DFT results

Within HSE06, tetragonal NbCo₄Al₅ (P4/mmm) is found to have a D(E) averaged from about 0.2 eV below to about 0.2 eV above EF of 0.272 states/eV per atom, a Voigt–Reuss–Hill shear modulus of 133.7 GPa, an E_Hill of 325.0 GPa, an elastic constant C11 of 371.7 GPa, an elastic constant C12 of 94.09 GPa and an elastic constant C13 of 119.5 GPa.